Computed values

Co2TaCu (space group P4/mmm), fixed TiTaCo2 cell by revPBE => electronic DOS in a window of about ±0.2 eV centered on the Fermi energy 1.170 states/eV per atom, average Fermi velocity 2.618 10⁵ m/s, largest atomic spin magnetic moment 0.000 Bohr magnetons
CsCl-type RhMg (space group Pm-3m) by GGA-PBE (remark: doubtful) => electronic DOS in a window of about ±0.2 eV centered on the Fermi energy 0.598 states/eV per atom
GaBBi2 (space group P3m1) by PBEsol+D3(BJ) => electronic DOS in a window of about ±0.2 eV centered on the Fermi energy 0.230 states/eV per atom, average Fermi velocity 4.265 10⁵ m/s
hcp Sn, at 3 GPa by BLYP => electronic DOS in a window of about ±0.2 eV centered on the Fermi energy 0.560 states/eV per atom
ordered Sn0.25Ge0.75 (space group R3m), +0.5% equibiaxial strain in (0001) by GGA-PBEsol => electronic DOS in a window of about ±0.2 eV centered on the Fermi energy 0.071 states/eV per atom, strain energy Es 0.429 meV atom⁻¹, average in-plane stress (tensile positive) 0.648 GPa
BiGa3In3Li (space group P4mm) by WC => electronic DOS in a window of about ±0.2 eV centered on the Fermi energy 0.414 states/eV per atom
Fe2PCl (space group P4mm), +2% [110] uniaxial strain, lateral dimensions fixed by r2SCAN+rVV10 => electronic DOS in a window of about ±0.2 eV centered on the Fermi energy 0.547 states/eV per atom, average Fermi velocity 3.120 10⁵ m/s, spin polarization around the Fermi energy -3.62 %, largest atomic spin magnetic moment 2.645 Bohr magnetons
Pb5Si3 (space group R3m) by GGA-PBEsol => electronic DOS in a window of about ±0.2 eV centered on the Fermi energy 0.171 states/eV per atom
In4Se3 (space group R-3m), on the lattice of Bi4Se3 by PW91 => electronic DOS in a window of about ±0.2 eV centered on the Fermi energy 0.431 states/eV per atom
Ni3Fe (space group R-3m), at 12 GPa by GGA-PBEsol => electronic DOS in a window of about ±0.2 eV centered on the Fermi energy 1.219 states/eV per atom, average Fermi velocity 2.723 10⁵ m/s, spin polarization around the Fermi energy -54.58 %, largest atomic spin magnetic moment 2.202 Bohr magnetons; vs measured: Ni3Fe (Pm-3m) at ambient pressure: ordered moment 3 μB (for Fe, ordered alloy, approximate value, neutron scattering)
TaNbC (space group P3m1) by GGA-PBEsol => electronic DOS in a window of about ±0.2 eV centered on the Fermi energy 0.305 states/eV per atom
ordered Ta0.4Nb0.6N (space group P-6m2), (0001)-plane biaxial strain: -2.25%, cell clamped out of plane by r²SCAN (remark: doubtful) => electronic DOS in a window of about ±0.2 eV centered on the Fermi energy 0.042 states/eV per atom
NbWS3Se (space group P3m1) by GFN1-xTB (tight binding) => electronic DOS in a window of about ±0.2 eV centered on the Fermi energy 0.771 states/eV per atom, C11 152.2 GPa, C12 34.18 GPa, C13 14.13 GPa, C33 107.4 GPa, C44 -0.38 GPa
BaSnO3 (space group Pm-3m), on the lattice of BaPbO3 by DFT-LDA (remark: doubtful) => electronic DOS in a window of about ±0.2 eV centered on the Fermi energy 0.027 states/eV per atom
C15 Rh2Sr by PW91+SOC => electronic DOS in a window of about ±0.2 eV centered on the Fermi energy 1.105 states/eV per atom
AgCuTa2S6 (space group Cmmm) by optB88-vdW (remark: doubtful: the average over energy may be far from the value at the Fermi level itself, and can even change the other way) => electronic DOS in a window of about ±0.2 eV centered on the Fermi energy 0.222 states/eV per atom
C54 TiGe2 (space group Fddd) by DFT-LDA => electronic DOS in a window of about ±0.2 eV centered on the Fermi energy 0.378 states/eV per atom
VTaN2 (space group Pmm2) by SCAN => electronic DOS in a window of about ±0.2 eV centered on the Fermi energy 0.075 states/eV per atom
GaAl3N2As2 (space group Fmm2), +4.5% shear, axes [001] and [010] by vdW-DF-C09 => electronic DOS in a window of about ±0.2 eV centered on the Fermi energy 0.159 states/eV per atom
PdFe (space group R-3m) by GGA-PBE => electronic DOS in a window of about ±0.2 eV centered on the Fermi energy 0.831 states/eV per atom, average Fermi velocity 3.953 10⁵ m/s, spin polarization around the Fermi energy -67.70 %, largest atomic spin magnetic moment 2.867 Bohr magnetons; vs measured: PdFe (CuAu type, P4/mmm): ordered moment 2.9 μB (for Fe, ordered state)
VTa2C3 (space group Immm), -1.2% equibiaxial strain in (100) by GGA-PBEsol => electronic DOS in a window of about ±0.2 eV centered on the Fermi energy 0.422 states/eV per atom, strain energy Es 7.038 meV atom⁻¹, average in-plane stress (tensile positive) -8.626 GPa
Al6NbTi (space group C2/m), (100)-plane biaxial strain: +2%, cell clamped out of plane by rev-vdW-DF2 => electronic DOS in a window of about ±0.2 eV centered on the Fermi energy 0.358 states/eV per atom, strain energy Es 11.58 meV atom⁻¹, average in-plane stress (tensile positive) 5.464 GPa
LuS (space group P6_3/mmc) by revPBE => electronic DOS in a window of about ±0.2 eV centered on the Fermi energy 0.575 states/eV per atom, average Fermi velocity 4.695 10⁵ m/s
Al2CoRu (space group Fm-3m) by r²SCAN => electronic DOS in a window of about ±0.2 eV centered on the Fermi energy 0.372 states/eV per atom, average Fermi velocity 6.170 10⁵ m/s
NiCu (space group P-6m2) by GGA-PBEsol (remark: doubtful) => electronic DOS in a window of about ±0.2 eV centered on the Fermi energy 0.822 states/eV per atom, spin polarization around the Fermi energy -15.67 %
Cu2SrAs2 (space group P-3m1), +1.2% equibiaxial strain in (0001) by optB88-vdW => electronic DOS in a window of about ±0.2 eV centered on the Fermi energy 0.726 states/eV per atom
zinc-blende Sn0.5Ge0.5, +3% equibiaxial strain in (001) by GGA-PBEsol => electronic DOS in a window of about ±0.2 eV centered on the Fermi energy 0.069 states/eV per atom, strain energy Es 12.07 meV atom⁻¹, average in-plane stress (tensile positive) 2.217 GPa
Zr2Ga3Al3 (space group P-4m2) by DFT-LDA => electronic DOS in a window of about ±0.2 eV centered on the Fermi energy 0.451 states/eV per atom
VTaP2 (space group Imm2) by rVV10 (remark: doubtful) => electronic DOS in a window of about ±0.2 eV centered on the Fermi energy 0.241 states/eV per atom
ordered W0.5Mo0.5Ru3 (space group P-6m2), +1% equibiaxial strain in (0001) by GGA-PBEsol => electronic DOS in a window of about ±0.2 eV centered on the Fermi energy 1.025 states/eV per atom, strain energy Es 5.304 meV atom⁻¹, average in-plane stress (tensile positive) 6.284 GPa
ordered Sn0.5Ge0.25Si0.25 (space group R3m), uniaxial strain ε = -3% along [0001] by r2SCAN+D3(BJ) => electronic DOS in a window of about ±0.2 eV centered on the Fermi energy 0.119 states/eV per atom, strain energy Es 8.562 meV atom⁻¹, axial stress under uniaxial loading (tensile positive) -3.252 GPa
TaAs (space group P-62m) by LAK => electronic DOS in a window of about ±0.2 eV centered on the Fermi energy 0.323 states/eV per atom